Calculated properties

monoclinic Ca6Se3TeS2 (space group C2/m, monoclinic) | HSE06 | mean distance between the calcium site and the 6 closest atoms: 2.973 angstrom
monoclinic Ca4TeSI2 (space group P2/m, monoclinic) | r2SCAN | mean distance between the calcium site and the 6 closest atoms: 3.129 angstrom
monoclinic Ca6Bi3IBr2 (space group C2/m, monoclinic) | r2SCAN | mean distance between the calcium site and the 6 closest atoms: 3.248 angstrom
BaCa4O5 (space group C2/m) | r2SCAN | mean distance between the calcium site and the 6 closest atoms: 2.447 angstrom
monoclinic CaZrP2O8 (space group C2/m, monoclinic) | r2SCAN | mean distance between the calcium site and the 6 closest atoms: 2.436 angstrom
monoclinic CaLa2TiO6 (space group C2/m, monoclinic) | HSE06 | mean distance between the calcium site and the 6 closest atoms: 2.282 angstrom